With PBEsol+SOC, we obtain for the (10-10) surface of Mn2Fe3Al4 (P-3m1) (7.1 Å film) a surface energy per unit area of 2.31 J/m².

Calculations on a Zn2WO4(0 0 1) slab (C2/c, #15) (4.3 Å slab) with DFT-PBEsol (remark: doubtful: the cells may differ in a second way, such as a distortion that only some of them made, so their differences needn't come from the stated change) yield a surface energy per unit area of 0.84 J/m².

With DFT (LDA), we obtain for the (10-10) surface of Ti3Co2Cu (P-3m1) (14.5 Å film) (remark: doubtful: it includes the strain energy of another functional's geometry) a surface energy per unit area of 2.38 J/m².

With DFT-PBEsol, we obtain for the (001) surface of CaCoGa4 (Pmma) (13.5 Å film) a surface energy per unit area of 1.04 J/m².

Calculations on a CdSnWO6(1 0 0) slab (P4_2nm, #102) (9.7 Å slab) with r2SCAN+rVV10 yield a surface energy per unit area of 1.19 J/m².

Calculations on a Sn5Se5S(1 0 0) slab (C2/m, #12) (12.2 Å slab) with DFT-r2SCAN yield a surface energy per unit area of 0.45 J/m².

With DFT-PBEsol, we obtain for a Sc3Ta2NbC6(0 1 0) slab (C2/m, #12) (9.5 Å slab) a surface energy per unit area of 3.37 J/m².

Calculations on a Ti6TaCo5(0 0 1) slab (Immm, #71) (18.9 Å slab) with DFT-PBEsol yield a surface energy per unit area of 2.19 J/m².